First-principles data

When the (112̄0) Tl₂MnSnCl₆ surface in No. 148 (11.1 Å slab) is calculated with r2SCAN (remark: not the ground state; doubtful: it includes the strain energy of another functional's geometry), the surface energy is 0.1 J/m2.
We ran r2SCAN on the (110) Hf₃RuZn₂ surface in No. 123 (6.9 Å slab) and found that its surface energy is 2.0 J/m2.
When the (100) BaBi₅ surface in No. 71 (7.6 Å slab) is calculated with r2SCAN (remark: doubtful: the cell's symmetry or starting geometry may have kept it from a lower structure), the surface energy is 0.4 J/m2.
We ran r2SCAN on the (100) LaRuIrB₂ surface in No. 119 (5.9 Å slab) and found that its surface energy is 2.2 J/m2.